DFT results

C4H4O2 [P-1], at 1 GPa
functional: HSE06+D3
remark: without LO-TO splitting
highest Γ-point phonon frequency: 3150 cm⁻¹

rhombohedral KDyO2 [R-3m]
functional: PBEsol+SOC
total magnetic moment per atom: 1.23 μB per atom

CuNi5Zn2 [I4/mmm]
functional: PBEsol+DMFT
maximum PM-phase persistent d-shell moment: 0.279 μ_B
instantaneous d-shell moment (maximum over sites): 0.999 μ_B
effective mass enhancement: 1.883

orthorhombic HfTi2P4 [Immm]
functional: r2SCAN meta-GGA
calculated band-gap energy: 0.00 eV

Ga4Al3N2As5 [Imm2]
functional: PET-OMAD-S (machine-learned potential)
formation enthalpy: -0.28 eV atom⁻¹

monoclinic AlAu3O6 [C2/m], +1% strain along [010], no Poisson relaxation
functional: HSE06 hybrid DFT
calculated smallest valence-to-conduction band gap at the same k-point: 2.672 eV
E_strained − E_unstrained: 1.082 meV per atom
uniaxial stress (tension positive): 3.350 GPa

trigonal RbCaSbBr6 [P312]
functional: PET-MAD-S 1.6 (machine-learned potential)
formation enthalpy: -1.66 eV atom⁻¹

Mg2HfAu2Ga2 [R-3m]
functional: HSE06 hybrid DFT
density of states within about 0.2 eV of the Fermi energy: 0.314 states/eV per atom

InAl3As2P2 [Pm]
functional: HSE06@PBE
calculated smallest valence-to-conduction band gap at the same k-point: 2.200 eV

monoclinic Co5Pd2 [C2/m]
functional: WC
total magnetic moment per atom: 1.33 μB per atom

Ta7Ir [Pm-3]
functional: HSE06 hybrid DFT
calculated band-gap energy: 0.00 eV

orthorhombic Tl2CrFCl3 [Immm]
functional: DFT (PBEsol)
remark: doubtful: it relaxed to a cell whose proportions differ from the given one's by over 8%; without LO-TO splitting
highest Γ-point phonon frequency: 443 cm⁻¹